DFT (r2SCAN) gives In2AuPd2 (P4/mbm) (remark: elastically unstable) a density of 11.7 g/cm³. DFT (r2SCAN) gives Al2GeO5 (Pnnm) a density of 3.79 g/cm³.